DFT results

Task: estimate the ωB97M-V/SMD//B3LYP-D4 result for the transition state for anionic OH⁻ cleavage of the Ti-O bond in the TiO₂ model cluster Ti(OH)₃-OTi(OH)₃, in aqueous solution (1 further explicit water, etchant at 1 mol/L, hydrolysis; at this point: Ti-O breaks).
Answer: Ti-O WBO (bond to leaving group) 0.08, q_IAO(central Ti) 1.49 e and charge of the departing O atom in the intrinsic atomic orbital basis -0.84 e